r2SCAN+U, at the ground state's structure run on NaY(PO4)F (space group C2/m) finished: estimated depth of Ce³⁺'s 5d level below the conduction band = 1.05 eV
r2SCAN meta-GGA run on orthorhombic Mo2NiB2 finished: mean linear thermal expansion at 300 K in the full quasi-harmonic approximation by r2SCAN = 6.1 10⁻⁶/K, share of the positive part of the expansion at 300 K that modes with a negative Grüneisen parameter cancel, by r2SCAN = 0.00 %